Crystal  Symmetry  Case  Theory  Remark  Result
Cu4Ta3NbO12  C2  -  MACE-MPA-0 (machine-learned potential)  -  bulk modulus 57 GPa
Zr₄Rh₄AsP₃  P4̄3m  -  PBEsol  -  energy of formation -1.1 eV/atom
LiNbOsSn  F-43m  -  SCAN  -  volume 16 Å³/atom
TiTaAu  P4/nmm  -  HISS+SOC  -  calculated band gap 0.0 eV
MnFeNi₄Cu₂N₂  I4/mmm  -  HSE06  not the ground state  net moment 0.9 μB/atom
Hg₃Cd₅S₈  R3m  -  PBEsol  -  energy of formation -0.5 eV/atom
MgCdZn2S4  P-42m  +1% biaxial strain in the (001) plane  r²SCAN  -  lowest optical phonon at the zone centre (negative if imaginary) 71.68 cm⁻¹
Hf₂TiSe₆  C2/m  -  HSE06+D3(BJ)  -  calculated band gap 0.7 eV
Ta₃W₂Cu  P4/mmm  -  SOGGA11  -  calculated band gap 0.0 eV
TiVB₄  P6/mmm  2 + 2 superlattice  r²SCAN  -  phonon-limited resistivity at 300 K 11 μΩ cm
Ta₆CN₅  P3̄1m  -  HSE06  -  calculated band gap 0.0 eV
LaAlGe (lanthanum aluminum germanide)  P6/mmm  on the lattice of LaGaGe  PBEsol  -  density of states within about 0.2 eV of the Fermi level 0.298 states/eV per atom; Drude plasma energy (mean over directions) 3.128 eV; Drude plasma energy (in the basal plane) 3.274 eV; Drude plasma energy (along c) 2.812 eV; resistivity times mean free path, ρλ (mean over directions) 27.32 10⁻¹⁶ Ω m²; resistivity times mean free path, ρλ (in the basal plane) 26.18 10⁻¹⁶ Ω m²
Ti₃In₂  R3̄m  -  PBEsol  -  net moment 0.3 μB/atom
Ga₂S₂Se  Cc  -2% biaxial strain in the (001) plane  PBEsol  -  calculated smallest direct gap 1.621 eV
In3Ga2As4Sb  R3m  -  BEEF-vdW  -  lowest optical phonon at the zone centre (negative if imaginary) 29.86 cm⁻¹
In₃Al₂As₅  R3m  +4.5% uniaxial strain along [0001], other dimensions held  PBEsol  -  lowest optical phonon at the zone centre (negative if imaginary) 34.35 cm⁻¹